Crystal & Space group & Functional & Mean atomic volume [Å³ per atom] \\
\hline
FeTa4S8 & P63/mmc & r2SCAN+rVV10 & 17.8 \\
CuTe3Y4 & R-3m & hybrid DFT (HSE06) & 27.7 \\
TlCuZrS3 & Cmcm & HSE06+D3 & 20.2 \\
CoSb3Zr5 & P63/mcm & DFT (r2SCAN) & 20.7 \\